Crystal  Space group  Functional  Computed bandgap energy [eV]
CoTiW2S6  Pmmn, orthorhombic  r²SCAN+rVV10  0.00